{"compound": "single gas-phase pair of neutral Ag and Au atoms", "system": "lowest electronic state found, relative to the separate atoms", "method": "scalar-relativistic LDA", "remark": "not checked against measurements", "interaction energy (0.9 Å apart) [eV]": 460.1, "interaction energy (1 Å apart) [eV]": 291.1, "interaction energy (1.1 Å apart) [eV]": 187.2, "interaction energy (1.2 Å apart) [eV]": 121.1, "interaction energy (1.3 Å apart) [eV]": 77.66, "interaction energy (1.4 Å apart) [eV]": 49.53}
{"compound": "the gas-phase reaction TaF3Cl2 → TaF2Cl2 + F", "method": "ωB97M-V//PBE0-D3(BJ)", "bond dissociation enthalpy at 298 K [kJ/mol]": 544.2, "Gibbs energy of reaction at 298 K and 1 bar [kJ/mol]": 501, "Gibbs energy of reaction at 500 K and 1 bar [kJ/mol]": 471, "Gibbs energy of reaction at 700 K and 1 bar [kJ/mol]": 441}